Within r2SCAN, He in an interstitial position in K1 N9 Sc6 Zr2 (space group P3̄m1) (remark: in a cell of 54 atoms) is found to have an interstitial helium binding energy of -1.20 eV and a partial atomic volume of a single added He atom of 3.5 Å3.

Within r2SCAN, He in an interstitial position in N3 Sc1 W1 (space group I4/m) (remark: in a cell of 40 atoms) is found to have an interstitial helium binding energy of -0.13 eV and a partial atomic volume of a single added He atom of 0.8 Å3.

Within r2SCAN, He in an interstitial position in Na3 O4 Ta1 (space group Pmn2₁) (remark: in a cell of 16 atoms) is found to have an interstitial helium binding energy of -0.26 eV and a partial atomic volume of a single added He atom of 3.4 Å3.

Within r2SCAN, interstitial He in Hf6Ge11 (space group P1) (remark: in a cell of 17 atoms) is found to have an interstitial helium binding energy of -1.15 eV and a partial atomic volume of a single added He atom of 3.3 Å3.